Computed values

| Compound | Space group | System | Theory | Lattice parameter a [Å] | c lattice constant [Å] | ⟨d⟩ from the doped site to its 6 NNs [Å] | Volumetric strain based on volume per atom [%] |
|---|---|---|---|---|---|---|---|
| InCo | P6/mmm | gallium at the indium position (site 2 of 2), 1 in 18 | DFT (PBEsol) | 5.165 | 4.301 | 2.539 | -1.070 |